Computed values

According to PBEsol ΔSCF on r2SCAN geometries, interstitial F next to Y replacing Ca in cubic calcium difluoride (charge 0, atom: Y with 9 F at 2.27 to 2.37 Å, part of the defect) (remark: such values missed their lab check, which had only other elements) has an Y 3d core-level binding energy shift relative to substitutional Y on the Ca site in charge state +1 of -0.64 eV. At the HISS level, Cr replacing Ti in rutile titanium(IV) oxide (P4$_{2}$/mnm) (total magnetic moment 1 μB for q = +1 and 2 μB for q = 0) (remark: depends on the cell's size; such values missed their lab check) shows an emission bandwidth at 0 K for electron capture by a center of charge +1 of 0.60 eV. According to r2SCAN-D4//ωB97X-D3(BJ), the protonolysis reaction SiH$_{2}$I$_{2}$(g) + PH$_{3}$(g) → PH$_{2}$SiH$_{2}$I(g) + HI(g) (remark: the same calculation in ωB97M-V missed its lab check on activation energies) has a ΔH‡(298 K) relative to separated reactants on the singlet surface of 81.9 kJ/mol. According to HSE06 hybrid DFT, W replacing Hf next to Sc replacing Hf in hafnium zirconate (HfZrO$_{4}$) (Pc) (polar orthorhombic phase, Hf and Zr in alternate (001) planes, charge 0, spin 1/2, about C1 symmetry, nucleus: Zr with 7 O at 2.03 to 2.27 Å, 3.41 Å from the atom with the most spin) (remark: not checked against measurements) has a quadrupolar coupling constant of ⁹¹Zr of -25.2 MHz and an EFG asymmetry parameter η of 0.79. At the ωB97M-V/C-PCM//B3LYP-D4 level, the Si(OH)$_{2}$F-GeH$_{3}$ + H$_{2}$O$_{2}$ reaction in water (Si–Ge bond oxidation, cluster model of SiGe) (stepwise oxidative pathway, 1 M etchant, 3 added explicit waters) (remark: this method missed its lab check; in ωB97M-V/SMD it lies below a neighboring minimum, so is no barrier from that side) shows a relative Gibbs energy of TS1 (Si-O bond forming and H transfer, 25 °C, separated reactants taken as zero) of 48.8 kJ/mol. At the LAK ΔSCF on r2SCAN geometries level, a Ga atom (neighbours O at 1.81, 1.81, 1.83 and 1.85 Å; nearest metal Ga at 2.83 Å) in amorphous phase of In-Ga-Zn-O with 1:4:1 cation stoichiometry (non-defective cell, melt-quench realization 8) (remark: not checked against measurements; a learned potential made the glass) shows a Ga 2p core-level shift (CLS) from the mean Ga binding energy in the pristine film of 0.04 eV. At the PBEsol ΔSCF on r2SCAN+rVV10 geometries level, a C atom (in C9H21O3Ti; bonded to 3 H and C; one of 6 alike) of the adsorbed product of the step O-H* + Ti(OiPr)4 → O-Ti(OiPr)3* + iPrOH on hydroxylated m-HfO$_{2}$($\bar{1}$11) with 2.3 terminal OH, 2.3 bridging OH and 2.3 H$_{2}$O per nm² (coverage 0.76 × 10¹⁴ cm⁻²) (remark: not checked against measurements; the product may have lower forms) shows a core-level C 1s binding-energy shift (relative to C bonded to 3 H and C in gaseous Ti(OiPr)4) of -0.56 eV. According to r2SCAN ΔSCF on r2SCAN+rVV10 geometries, a surface N atom (bonded to 2 Si, and to Hf of the adsorbate; 1.4 Å below the adsorbate-free surface's top heavy atom) beside the adsorbed product of the step Hf-N-H* + TiCl4 → Hf-N-TiCl3* + HCl (earlier: HfCl4 binds at N-H and loses Cl as HCl, then NH3 replaces the grafted group's Cl with NH2, releasing HCl (three times)) on β-Si3N4(0001) with 6.0 NH2 and 6.0 NH per nm² (coverage 0.67 per nm²) (remark: its lab check passed, but had no case like this; the product may have lower forms) has a N 1s core ionization energy (relative to the vacuum level of the surface with no adsorbate, calibrated using one experimental peak) of 399.78 eV, a N 1s CLS relative to the substrate component of -0.64 eV, a N 1s initial-state shift vs. the substrate line of -0.49 eV and a core-hole screening contribution to the N 1s BE shift relative to the substrate signal of -0.15 eV. According to G0W0@ωB97X-D3(BJ)//ωB97X-D3(BJ), gaseous AlH(OH)2 (name: hydridodihydroxoaluminium) (remark: not checked against measurements) has a binding energy of the occupied level numbered 2 from the HOMO, degenerate sets counted once of 12.1 eV, a binding energy of the occupied level numbered 3 from the HOMO, degenerate sets counted once of 12.7 eV, a binding energy of the occupied level numbered 4 from the HOMO, degenerate sets counted once of 12.8 eV, a binding energy of the occupied level numbered 5 from the HOMO, degenerate sets counted once of 13.7 eV, a binding energy of the occupied level numbered 6 from the HOMO, degenerate sets counted once of 17.2 eV and a binding energy of the occupied level numbered 7 from the HOMO, degenerate sets counted once of 17.9 eV. At the LC-ωPBE-D3(BJ)/SMD//B3LYP-D4 level, the aqueous AlCl2(H2O)-OAl(OH)2(H2O) + H2O2 reaction (Al–O cleaved, etchant O–O bond preserved, Al2O3 cluster model) (+3 explicit H₂O, c(etchant) = 1 mol/L, metal first coordinates the entering group, alternative to the most favorable path found) (remark: this method missed its lab check; the metal has fewer neighbors than in many solids, so may react far more easily than its film; the metal may hold too few waters; ωB97M-V's barriers on metals are below measured ones; forms with a further bridge, which can be much lower, were left out) shows a maximum Gibbs energy rise from the reactants or any minimum to a later transition state at 25 °C of 58.6 kJ/mol. At the optB88-vdW//rev-vdW-DF2 level, CH3CHOH adsorbed on Mo(110) precovered with 1.1 PhMe per nm² (surface cell area 1.75 nm²) (remark: the same calculation in rev-vdW-DF2 missed its lab check on clean surfaces; the clean surface's cell may differ in width) shows a ΔE$_{ads}$ relative to the clean surface (positive = weaker adsorption) of 0.06 eV. According to PBEsol on rescaled r2SCAN geometries, bromine trapped by the ruthenium vacancy in ruthenium monosilicide (RuSi) (Pm$\bar{3}$m) (Br neighboring 8 Si and 4 Ru, vacancy creation included, reference states: Br$_{2}$(g) for added Br, elemental ruthenium for removed Ru) (remark: not checked against measurements) has a solution energy E$_{sol}$ excluding zero-point energy of 6.92 eV and an impurity solution energy after r2SCAN zero-point correction of 6.94 eV. According to ωB97M-V/SMD//B3LYP-D4, Si-O cleavage by aqueous HF/HCl in a Si(OSiH$_{3}$)(OH)$_{2}$-OH cluster representing SiO$_{2}$ (with 3 extra waters treated explicitly, 1 mol L⁻¹ preassembled etchant, via an associative path other than the lowest path identified) (remark: this method missed its lab check) has a maximum Gibbs energy rise from the reactants or any minimum to a later transition state at 25 °C of 56.2 kJ/mol. At the DD-PBE0 on HSE06 geometries level, Tc replacing Al in α-aluminum(III) oxide (charge +3, spin 1/2, about C1 symmetry, nucleus: Al with 6 O at 1.84 to 1.95 Å, 3.35 Å from the atom with the most spin) (remark: the sign means little, as η is near 1) shows an aluminum-27 nuclear quadrupole coupling eQV_zz/h of -2.98 MHz. According to r2SCAN+rVV10, one triplet O2 molecule in amorphous phase of CaMgSi$_{2}$O$_{6}$ (at one cell's bottleneck, in a ring of 2 Ca, 4 Si and 6 O atoms, centred 1.47 Å from the nearest atom of the undisturbed glass, closest contact O to O 2.34 Å, at the transition state) (remark: a learned potential made the glass; bonds of the glass change; the search can miss sites where the gas takes an electron or reacts) has a q$_{Bader}$(molecule) of -0.15 e, a fraction of the free-molecule spin retained on the molecule of 0.93, a separation of the bonded atoms in the molecule of 1.242 Å, a Δr$_{max}$ of the host atoms of 1.82 Å and a ΔE$_{strain}$ of the amorphous host of 1.33 eV. At the r2SCAN ΔSCF on r2SCAN+rVV10 geometries level, a C atom (bonded to O and 2 C) of intact adsorbed acetylacetone (enol) on hydroxylated hexagonal La$_{2}$O$_{3}$(0001) (10.0 OH/nm²) (coverage 0.83 × 10¹⁴ cm⁻²) (remark: its lab check passed, but had no case like this; one of several forms of this termination; the surface is metastable, as it has a lower form; at best metastable, as a reacted form is lower; a bond of the surface opens; a little less sure, as it converged slowly) shows a C 1s core ionization energy (relative to the vacuum level of the surface with no adsorbate, calibrated using one experimental peak) of 289.97 eV.